Within r2SCAN, AlRu2Mo in Fm-3m is found to have an elastic constant C44 of 118.9 GPa, a Poisson's ratio (Hill average) of 0.342, a longitudinal speed of sound in a polycrystal of 6.321 km/s, a transverse speed of sound in a polycrystal of 3.097 km/s and an elastic Debye temperature of 428.4 K.